Computed values

compound, method, minimum bond length from adsorbed-species carbon to surface ruthenium [Å], C–H bond length in the adsorbate [Å], C–O bond length in the adsorbate [Å], O–H bond length in the adsorbate [Å]
CHOH adsorbed on the Ru(10-15) surface, rev-vdW-DF2, 2.05, 1.11, 1.38, 0.99